{"formula": "reconstructed clean monoclinic HfO₂(001) after O → 2 F replacement at a density of 11.4 per nm²", "case": "recoil ejection of HfF4 from the surface, HfF₄ (bridging ligands included) given a 19.1 eV kick normal to and out of the surface, 2 Hf-O, 1 Hf-F and 4 F-Hf bonds to the surface, Hf lying 1.22 Å below the top atom, 1.06 nm² lateral cell, 0 K, one MD run", "xc": "r2SCAN molecular dynamics", "remark": "may be off, as the trajectory didn't conserve energy well", "sphere-integrated magnetic moment on the HfF₄ fragment after 363.11 fs [μ_B]": 0.00, "sphere-integrated magnetic moment on the HfF₄ fragment after 410.8 fs [μ_B]": 0.00, "sphere-integrated magnetic moment on the HfF₄ fragment after 456.25 fs [μ_B]": 0.00}
{"formula": "silanol-terminated SiO₂ (α-cristobalite, (101) face) with 4.9 single ≡Si–OH sites per nm²", "case": "O atom (in CH3O3Zn; bonded to 2 O) of the adsorbed product of the step O-ZnMe* + O3 → O-Zn(OOOMe)* (earlier: ZnMe2 binds at O-H and loses Me as CH4), θ = 0.61 nm⁻²", "xc": "PBEsol ΔSCF on r2SCAN+rVV10 geometries", "remark": "its lab check passed, but had no case like this; the product may have lower forms; less sure, as electrons probably drifted into a level that the hole pulls down", "EB(O 1s) (adsorbate-free surface E_vac = 0, calibrated to one experimental line) [eV]": 540.53, "XPS chemical shift of O 1s from the substrate component [eV]": 2.59}